- diffusion of the O interstitial or interstitialcy along the (11-21) twin boundary in WC-type TaN: r2SCAN (remark: not checked against measurements) segregation energy from the same defect in bulk TaN (negative if bound) -1.24 eV